1. ZrPtS2Se2 (P3m1), shear strain of +1.5% between the [0001] and [1-100] directions: PBE+D3(BJ) mean distance to the nearest neighbour 2.535 Å, shortest distance from Pt to its first shell of neighbours 2.505 Å, longest distance from Pt to its first shell of neighbours 2.509 Å
2. CsTiOSe (Pmm2), on the lattice of RbTiOSe: PBEsol mean distance to the nearest neighbour 2.268 Å, mean distance from the Cs site to its 2 nearest neighbours 2.837 Å
3. La3AlC (Pm-3m), +2.4% shear strain between [110] and [001]: PBEsol mean distance to the nearest neighbour 2.774 Å, shortest distance from C to its first shell of neighbours 2.567 Å, longest distance from C to its first shell of neighbours 2.568 Å
4. InTe (C2/m), at the lattice parameters of InSe: PBE+D3(BJ) mean distance to the nearest neighbour 2.773 Å, mean distance from the Te site to its 3 nearest neighbours 2.837 Å
5. Ga3AlP3As (Cm), +3% uniaxial strain along [010], other dimensions held: PBEsol mean distance to the nearest neighbour 2.380 Å, shortest distance from Ga to its first shell of neighbours 2.359 Å, longest distance from Ga to its first shell of neighbours 2.456 Å
6. Ga3AlN2P2 (Cm), -2.4% [010] uniaxial strain, lateral dimensions fixed: r2SCAN mean distance to the nearest neighbour 2.046 Å, shortest distance from P to its first shell of neighbours 2.231 Å, longest distance from P to its first shell of neighbours 2.330 Å
7. WS2 (P63/mmc), at the lattice parameters of WSe2: rev-vdW-DF2 mean distance to the nearest neighbour 2.449 Å, mean distance from the S site to its 3 nearest neighbours 2.449 Å
8. ordered In0.5Ga0.5S, 2D sheet, biaxial in-plane strain ε = +1%: PBE mean distance to the nearest neighbour 2.473 Å, height between the outermost atoms 4.908 Å, shortest distance from S to its first shell of neighbours 2.425 Å, longest distance from S to its first shell of neighbours 2.521 Å
9. GaAlO3 (Cm), +2% biaxial strain parallel to (001), zero out-of-plane strain: PBEsol mean distance to the nearest neighbour 1.844 Å, shortest distance from O to its first shell of neighbours 1.789 Å, longest distance from O to its first shell of neighbours 2.118 Å
10. SrTiO3 (Imma), -1.5% uniaxial strain along [100], other dimensions held: PBEsol mean distance to the nearest neighbour 2.069 Å, shortest distance from Ti to its first shell of neighbours 1.941 Å, longest distance from Ti to its first shell of neighbours 1.955 Å
11. SnSi2Ge3 (I-4m2), +3% biaxial strain parallel to (001), zero out-of-plane strain: PBE mean distance to the nearest neighbour 2.533 Å, shortest distance from Sn to its first shell of neighbours 2.670 Å, longest distance from Sn to its first shell of neighbours 2.670 Å
12. Zr4Al3C6 (P63/mmc), shear strain of +1.2% between the [0001] and [11-20] directions: PBEsol mean distance to the nearest neighbour 2.157 Å, shortest distance from Al to its first shell of neighbours 1.924 Å, longest distance from Al to its first shell of neighbours 2.051 Å
13. ordered Si0.5Ge0.5 (P-3m1), at the lattice parameters of SiSn: PBE mean distance to the nearest neighbour 2.593 Å, mean distance from the Ge site to its 4 nearest neighbours 2.634 Å
14. KLuS2 (R-3m), +3% biaxial strain parallel to (10-10), zero out-of-plane strain: r2SCAN mean distance to the nearest neighbour 2.844 Å, shortest distance from K to its first shell of neighbours 3.236 Å, longest distance from K to its first shell of neighbours 3.280 Å
15. MgSiN2 (P3m1), at the lattice parameters of MgGeN2: r2SCAN mean distance to the nearest neighbour 1.820 Å, mean distance from the Si site to its first shell of neighbours 1.653 Å
16. bcc Fe: PBEsol mean distance to the nearest neighbour 2.427 Å, lattice constant a 2.802 Å, mean distance from the Fe site to its 8 nearest neighbours 2.427 Å; vs experiment: a = 2.866 Å (α, cI2, 298 K)